Calculated properties

At the G0W0 from r2SCAN, before the exciton level, trigonal Na6S5Se [P31m, No. 157] shows a calculated fundamental gap from G0W0 without electron–hole interaction of 2.94 eV. According to G0W0 from r2SCAN, before the exciton, Mg3ZnO4 [Pm-3m] has a calculated fundamental gap from G0W0 without electron–hole interaction of 5.11 eV. At the G0W0 from r2SCAN, before the exciton level, tetragonal Ag4Al2BeO12Si3 [P-42c, No. 112] shows a calculated fundamental gap from G0W0 without electron–hole interaction of 4.93 eV.